First-principles data

gas-phase conversion of Pt(CH3)2(CO)2 to Pt(HCOO)(CH3)(CO)2 via protonolysis by HCOOH with release of CH4 | r2SCAN-D4//ωB97X-D3(BJ) (remark: the same calculation in ωB97M-V missed its lab check on activation energies) | enthalpy of activation at 298 K (singlet pathway, from separated reactants) 90.6 kJ/mol
hafnon (HfSiO4), Si–vacancy complex (Si_Hf–V_O), charge -1, spin 1/2, about C1 symmetry, nucleus: O with 2 Si at 1.66 to 1.74 Å and 1 Hf at 2.30 Å, 1.74 Å from the atom with the most spin | HSE06 | ¹⁷O isotropic hyperfine coupling constant -56.9 MHz | uniaxial hyperfine constant b of the oxygen-17 nucleus (A∥ = a + 2b) -7.10 MHz | ¹⁷O NQCC -5.11 MHz | quadrupole asymmetry parameter 0.67 | atomic spin population (Voronoi partitioning) 0.043 electrons | s-projected spin magnetization within the atom's PAW sphere 0.006 electrons
alpha-quartz GeO2 (space group P3121), Al on Ge's site, net spin 1 μB at charge 0 and 0 μB at charge -1 | HSE06 | generalized coordinate change ΔQ, charge states 0/-1 2.56 amu^½ Å | largest atom displacement on changing charge state, 0/-1 0.17 Å
zinc-blende SiGe (space group No. 216), substitutional Co impurity at the Si site, an ordered alloy, charge -1, spin 1, about Cs symmetry, nucleus: Co with 4 Ge at 2.36 to 2.41 Å, part of the defect and with the most spin | r2SCAN on HSE06 geometries (remark: not checked against measurements) | CQ(⁵⁹Co) 53.3 MHz
wurtzite AlN, substitutional Cr impurity at the Al site, total spin moment of 3 μB in the 0 charge state and 4 μB in the -1 charge state | r2SCAN + one-dimensional multiphonon theory with HSE06 coupling (remark: such values missed their lab check badly, and real capture can be far faster) | direct MPE electron capture cross section at 300 K (initial charge 0) 4.9e-19 cm²
clean GaN(10-10) slab, surface Ga atom (bonded to 3 N, and to N of the adsorbate; level with the adsorbate-free surface's top heavy atom; Ga-N 1.91 to 1.96 Å, Ga-adsorbate N 2.03 Å) beside the adsorbed product of the step NH3 → NH2* + H* (NH3 dissociates at a bond to H), surface coverage 1.01 nm⁻² | r2SCAN ΔSCF on r2SCAN+rVV10 geometries (remark: its lab check passed, but had no case like this; the product may have lower forms) | XPS chemical shift of Ga 2p3/2 from the substrate component 0.79 eV | initial-state part of BE(Ga 2p3/2) − BE(substrate Ga 2p3/2) 0.56 eV | Ga 2p3/2 core-level shift from the substrate line (final-state part only) 0.23 eV
HfB2 (space group P6/mmm), Mn migration by the vacancy mechanism, on Hf's site, paired with a vacancy of Hf | optB86b-vdW on r2SCAN geometries (remark: not checked against measurements; activation energies built on it missed their lab check) | activation energy for migration within the (001) plane 5.19 eV | upper bound on the migration barrier for three-dimensional diffusion 8.63 eV | highest transition-state energy among the impurity hops, referenced to the ground-state impurity–vacancy complex 2.51 eV
N_i near the a-HfO2/a-In3GaZn2O8 interface, 0.6 Å into the amorphous In3GaZn2O8 from interface 2, bonded to 2 O at charge +3, bonded to 2 Hf + 1 In + 1 O at charge -1 | HSE06 (remark: one site in one model) | net spin moment, q = -1 0.00 μB | shortest bond distance from the N atom, to a neighbouring O, charge state -1 1.473 Å | IAO atomic charge of N for the defect in charge state -1 -0.58 e